According to PBEsol on HSE06 geometries, an As dangling bond (backed by one Al, one Ga and one In) with added OH (charge -2; 0.1 Å into the In0.5Ga0.5As from the interface; nearest its centre are H at 1.2 Å, O at 1.3 Å and Al at 1.6 Å) in a stack of Al₂O₃/As-terminated In₀.₅Ga₀.₅As(001) (remark: atoms' shifts narrowly missed their lab check; one small model of the interface; the alloy is an ordered stand-in; the passivant doesn't stay bonded at the defect; the defect has rebonded away from its first site) has a defect-induced initial-state Al 2p core-level shift for one atom 3.2 Å from the defect center of -0.37 eV, a defect-induced initial-state O 1s core-level shift for one atom 3.5 Å from the defect center of -0.53 eV, a defect-induced initial-state Al 2p core-level shift for one atom 3.6 Å from the defect center of -0.47 eV, a defect-induced initial-state As 3d core-level shift for one atom 3.7 Å from the defect center of -0.27 eV, a defect-induced initial-state In 3d core-level shift for one atom 3.7 Å from the defect center of -0.21 eV and a defect-induced Al 2p BE shift without final-state effects (mean of 2 atoms 3.8 Å from the defect center) of -0.32 eV.